Calculated properties

compound  symmetry  case  theory  remark  result  expt.
BRu2Sb  P21  -  SevenNet-l3i5 (machine-learned potential)  -  formation energy per atom 0.02 eV atom⁻¹  -
ZrO2  P42/nmc  +3.6% biaxial strain in the (001) plane, other dimensions held  GW (G0W0@LDA)  -  calculated direct band gap 5.155 eV  ZrO2 (tetragonal, P42/nmc): smallest direct gap = 5.87 eV (film, nanostructure, 5 nm layers in Al2O3 nanolaminate, Al2O3 absorption subtracted, optical transmission and reflection)
4H-carborundum  P63mc  ε_biax = +1.5% in the (0001) plane  DFT (LDA)  -  lowest zone-center optical phonon frequency (negative if imaginary) 191.2 cm-1; average ε_∞ 7.139  unstrained SiC (4H, P63mc): electronic permittivity = 6.56 (in the basal plane)
Al6CoNiRu  P-3m1  ε_biax = +2% in the (0001) plane  PET-OMat-S (machine-learned potential)  -  volume 16.0 Å³ per atom  -
NiSe  P4/nmm  -  rev-vdW-DF2  -  density of states within about 0.2 eV of the Fermi energy 1.135 states/eV per atom; mean Fermi speed 3.020 10⁵ m/s  -
ilmenite sodium metabismuthate  R-3  -  HSE06@PBE  -  calculated direct band gap 2.521 eV  -
AgI3Rb2  P-3m1  constrained to the K2AgI3 lattice  DFT-PBEsol  doubtful  harmonic mean of the directional hole effective masses 1.557 m_e  -
ordered Ta0.5Nb0.5N  P-6m2  -  vdW-DF-C09  -  density of states within about 0.2 eV of the Fermi energy 0.072 states/eV per atom  -
CoFeSi4  Imma  -  WC  doubtful: it includes the strain energy of another functional's geometry  formation energy per atom -0.43 eV atom⁻¹  -
InLaO4Pd  I4mm  at 4 GPa  DFT-PBE  -  volume 13.4 Å³ per atom  -
hcp Cu  P63/mmc  +1.6% biaxial strain in the (0001) plane  SevenNet-0 (machine-learned potential)  -  E_strained − E_unstrained 3.727 meV atom⁻¹; average in-plane normal stress (+ tensile, − compressive) 3.103 GPa  -
ordered Al0.5In1.5O3  R3  -  DFT-PBE  doubtful: it includes the strain energy of another functional's geometry  formation energy per atom -1.82 eV atom⁻¹  -
antifluorite dimagnesium plumbide  -  ε_biax = -1.5% in the (001) plane  DFT-PBE  -  lowest zone-center optical phonon frequency (negative if imaginary) 169.5 cm-1  -
Ge5Si9  Cm  shear strain of +2.4% between the [001] and [010] directions  Tersoff (force field)  -  E_strained − E_unstrained 2.455 meV atom⁻¹; shear stress 1.574 GPa  -
cubic manganese hexafluorozirconate  -  -  DFT-r2SCAN  -  magnetic moment 0.62 μB per atom  -
wurtzite SnC  P63mc  -  revPBE  doubtful: it includes the strain energy of another functional's geometry  formation energy per atom 0.75 eV atom⁻¹  -
InSc2  P63/mmc  (11-20)-plane biaxial strain: +1%, cell clamped out of plane  DFT-PBEsol  -  average nearest-neighbor distance ⟨d_NN⟩ 2.973 angstrom; minimum first-shell distance around Sc 2.893 angstrom; longest Sc bond length in the first coordination shell 3.314 angstrom  -
MoPt  P4/mmm  constrained to the CoPt lattice  WC  -  density of states within about 0.2 eV of the Fermi energy 1.089 states/eV per atom; mean Fermi speed 4.292 10⁵ m/s  -
ordered Ba0.5Ca0.5SnO3  Pm  -  DFT-PBEsol  -  calculated E_g 1.14 eV  -
Bi  Pmma  started as Pmma  RPBE  -  mean Fermi speed 15.16 10⁵ m/s  -
Br2IRbSr  P4/mmm  -  PBE+D3(BJ)  -  volume 44.6 Å³ per atom  -
HgZnTe2  R3m  +2% biaxial strain in the (11-20) plane  Stillinger-Weber (force field)  -  E_strained − E_unstrained 5.657 meV atom⁻¹; average in-plane normal stress (+ tensile, − compressive) 1.445 GPa  -
B2Mn2O6Sr  I-42m  -  PBE+U  -  magnetic moment 0.00 μB per atom  -
face-centered cubic cobalt metal  -  -  DFT-PBE  -  elastic-constant Debye temperature T_D 508.6 K  Debye temperature = 410 K (cubic)
Cl2Li5N  R-3m  -1.5% uniaxial strain parallel to [1-100]  DFT-PBEsol  -  volume 13.2 Å³ per atom  -
InAlO3  Pm-3m  -  DFT-PBE  -  density of states within about 0.2 eV of the Fermi energy 0.245 states/eV per atom  -
SnHgSeTe  Pm  +1.6% biaxial strain in the (100) plane, other dimensions held  vdW-DF  doubtful: the k-mesh, or the interpolation on it, may be too coarse  density of states within about 0.2 eV of the Fermi energy 0.372 states/eV per atom  -
HgPb3STe3  Pmm2  -  DFT-PBE  -  calculated E_g 0.34 eV  -
VSe2  -  sheet, +1% biaxial strain in its plane  DFT-PBEsol  without LO-TO splitting  highest phonon wavenumber at q = 0 (without LO–TO splitting) 345 cm-1  -
CrN2Zr  P4/mmm  -  SevenNet-l3i5 (machine-learned potential)  -  formation energy per atom -0.96 eV atom⁻¹  -
1T-palladium ditelluride  -  ε_biax = +2.4% in the (0001) plane  DFT-PBEsol  -  lowest zone-center optical phonon frequency (negative if imaginary) 71.31 cm-1  -
ordered Hf0.5Zr0.5Ni3  P-6m2  -  DFT-PBE  -  a 5.298 angstrom; lattice parameter c 4.302 angstrom; density 9.874 g/cm^3; average nearest-neighbor distance ⟨d_NN⟩ 2.529 angstrom; minimum first-shell distance around Ni 2.483 angstrom; longest Ni bond length in the first coordination shell 2.815 angstrom  -